{"compound": "bare Cu2O(111)", "system": "surface Cu atom (bonded to O, and to Zn of the adsorbate; 1.2 Å below the adsorbate-free surface's top heavy atom) beside reacted ZnEt2 (split into C2H5Zn (on Cu and O) and C2H5O (with O from the slab, with no bond to the surface)), coverage 0.81 per nm²", "method": "r2SCAN ΔSCF on r2SCAN+rVV10 geometries", "remark": "its lab check passed, but had no case like this; another termination may be more stable; the surface is metastable, as it has a lower form; includes a rearrangement of the slab; its calibration, in a metal, may not carry over; other products may be lower; less sure for a transition metal in a compound", "core-level Cu 2p3/2 binding energy (from the vacuum level of the adsorbate-free surface, calibrated to one measured line) [eV]": 937.89}
{"compound": "clean Cu(100) surface", "system": "surface Cu atom (bonded to 8 Cu, and to C and Ru of the adsorbate; 0.1 Å above the adsorbate-free surface's top heavy atom) beside intact adsorbed Ru(EtCp)2, surface coverage 0.99 nm⁻²", "method": "PBEsol ΔSCF on r2SCAN+rVV10 geometries", "remark": "its lab check passed, but had no case like this; partly dissociated, with a bond stretched by over 18%", "core-level Cu 2p3/2 binding energy (from the Fermi level, calibrated to one measured line) [eV]": 932.83, "core-level Cu 2p3/2 binding-energy shift (relative to the substrate's own line) [eV]": 0.02}